Zr<sub>4</sub>MoGe<sub>3</sub> [I4/mcm]
functional: GGA-PBEsol
DOS within ~0.4 eV of E<sub>F</sub>: 0.618 states/eV per atom
arithmetic mean of the Voigt and Reuss shear moduli: 73.84 GPa
Hill-averaged Young's modulus: 190.7 GPa
elastic stiffness constant C<sub>11</sub>: 282.8 GPa
elastic stiffness constant C<sub>12</sub>: 111.1 GPa
elastic stiffness constant C<sub>13</sub>: 76.51 GPa

CrRhPtPd [P4mm]
functional: vdW-DF2
DOS within ~0.4 eV of E<sub>F</sub>: 1.003 states/eV per atom
largest local magnetic moment (spin contribution): 1.903 μB

InZrN<sub>2</sub> [Imma]
functional: GGA-PBEsol
DOS within ~0.4 eV of E<sub>F</sub>: 0.289 states/eV per atom
ΔE vs. P4/mmm order: 13.61 meV per atom

HfTiV<sub>2</sub>Ge<sub>2</sub> [Cmmm]
functional: r²SCAN
DOS within ~0.4 eV of E<sub>F</sub>: 0.565 states/eV per atom
ΔE vs. I4mm order: 2.568 meV per atom

Cd2HgO3 [C2/m], on the lattice of Mg2HgO3
functional: optB88-vdW
DOS within ~0.4 eV of E<sub>F</sub>: 0.193 states/eV per atom

Nb<sub>4</sub>TiC<sub>3</sub> [P6<sub>3</sub>/mmc]
functional: r²SCAN
DOS within ~0.4 eV of E<sub>F</sub>: 0.621 states/eV per atom

PdAgCuO<sub>4</sub> [Imma], under biaxial strain of +1% in the (001) plane
functional: GGA-PBEsol
DOS within ~0.4 eV of E<sub>F</sub>: 0.492 states/eV per atom
E<sub>strained</sub> − E<sub>unstrained</sub>: 0.789 meV per atom
avg. in-plane stress (+ = tension): 1.194 GPa

CuAuLi8 [I41/a], +0.5% biaxial strain in the (001) plane
functional: r²SCAN
DOS within ~0.4 eV of E<sub>F</sub>: 0.344 states/eV per atom

FeGe<sub>4</sub>O<sub>4</sub> [Ibam]
functional: r2SCAN+rVV10
DOS within ~0.4 eV of E<sub>F</sub>: 0.287 states/eV per atom

VSeS [R-3m]
functional: r2SCAN+D3(BJ)
DOS within ~0.4 eV of E<sub>F</sub>: 0.537 states/eV per atom
spin polarization around the Fermi energy: 49.34 %
largest local magnetic moment (spin contribution): 1.155 μB

Hf<sub>2</sub>ZrNbS<sub>8</sub> [P3m1], uniaxially strained by -0.8% along [1-100]
functional: rev-vdW-DF2
DOS within ~0.4 eV of E<sub>F</sub>: 0.237 states/eV per atom
E<sub>strained</sub> − E<sub>unstrained</sub>: 0.619 meV per atom
uniaxial stress (tension positive): -1.090 GPa

TiRe3S4Se4 [P3m1]
functional: optB88-vdW
DOS within ~0.4 eV of E<sub>F</sub>: 0.750 states/eV per atom

TaNb3S8 [Imm2], at 4.5 GPa
functional: GFN1-xTB (tight binding)
DOS within ~0.4 eV of E<sub>F</sub>: 0.905 states/eV per atom

Pb<sub>5</sub>Se<sub>7</sub> [C2/m]
functional: HLE17
DOS within ~0.4 eV of E<sub>F</sub>: 0.514 states/eV per atom

TaNbIr10 [C2/m]
functional: r²SCAN
DOS within ~0.4 eV of E<sub>F</sub>: 0.633 states/eV per atom
arithmetic mean of the Voigt and Reuss shear moduli: 213.4 GPa
Hill-averaged Young's modulus: 531.4 GPa
Poisson's ratio from the Hill-averaged bulk and shear moduli: 0.245
speed of sound (longitudinal, polycrystalline): 5.521 km s⁻¹
S-wave velocity of the polycrystalline material: 3.208 km s⁻¹

TaW<sub>4</sub>MoAs<sub>6</sub> [P3m1], uniaxially strained by +0.8% along [0001]
functional: GGA-PBEsol
DOS within ~0.4 eV of E<sub>F</sub>: 0.952 states/eV per atom
E<sub>strained</sub> − E<sub>unstrained</sub>: 0.774 meV per atom
uniaxial stress (tension positive): 2.175 GPa